DFT results

compound	symmetry	case	experiment	functional	remark	result
ordered Ba0.5Sr1.5Si3	No. 38	-	-	r2SCAN	-	avg. distance from Ba to its 7 NNs 3.404 Å
Mn3BeSe4	No. 215	-	-	HSE06	not the ground state	electron band mass 1.68 m_0
FeSi	-	(110) thin film, about 14 Å thick, with ruthenium in place of the outermost iron	-	HSE06	-	calculated band gap E_g 0.0 eV
ordered NbGa1.5Al1.5	No. 115	neutral point defect v_Ga (site 3 of 3), pure-element reservoirs, 32-atom supercell	-	PET-OMat-S+D3(BJ) (machine-learned potential)	-	formation energy E_f 2.2 eV
Nb2Sn2S7Se	No. 156	-	-	r2SCAN	-	density of electronic states g(E) within roughly 0.4 eV on either side of the Fermi level 0.327 states/eV per atom
CdHg3S2TeSe	No. 44	-	-	PBEsol	-	cell volume per atom 28 A^3/atom
MgTe2	No. 58	point defect Sb_Te, 1 out of 32	-	HSE06	-	calculated max. energy gap near E_F 0.986 eV; calculated electronic gap between occupied and empty levels 0.000 eV
Li2CaHfF8	No. 82	neutral point defect Hf_i, pure-element reservoirs, 24-atom supercell	-	PBEsol	-	formation energy E_f 5.6 eV
Zr6In4AlGa	No. 139	-	-	r²SCAN+SOC	-	calculated band gap E_g 0.0 eV
t-HfO2	-	substitutional vanadium impurity at the Hf site, 12.5% V doping	undoped HfO2 (amorphous): band gap = 5.7 eV (electron energy loss spectroscopy)	HSE06	-	calculated max. energy gap near E_F 2.841 eV; calculated electronic gap between occupied and empty levels 2.841 eV; M_tot per cell 1 Bohr magnetons; largest on-site spin moment 0.843 Bohr magnetons
CaLaCuTe3	No. 11	-	-	MACE-MPA-0 (machine-learned potential)	-	formation energy -1.2 eV per atom
MgCd3Zn2O6	No. 6	point defect Sb_Mg, 1 out of 4	-	SevenNet-0 (machine-learned potential)	-	substitutional energy 3.0 eV
Mg2Zr2Zn	No. 139	-	-	PET-OMat-S (machine-learned potential)	without LO-TO splitting	top zone-centre optical mode 239 cm^-1
Ca2TiPt3Si4	No. 115	-	-	PBEsol	-	density of electronic states g(E) within roughly 0.4 eV on either side of the Fermi level 0.475 states/eV per atom
LiZnCl3	No. 36	two-dimensional structure, 2-layer-thick film	-	HSE06+D3(BJ)	-	E_vac − E_CBM 2.6 eV
LaZr2Ga2	No. 139	-	-	MACE-MPA-0 (machine-learned potential)	without LO-TO splitting	top zone-centre optical mode 110 cm^-1